Computed values

| Formula | Space group | Functional | Remark | Energy of mixing from Ge3N4 and Hf3N4 in the Fd-3m structure [meV/atom] |
|---|---|---|---|---|
| Hf2GeN4 | Imma, orthorhombic | vdW-DF-C09 | doubtful: it includes the strain energy of another functional's geometry | 150.0 |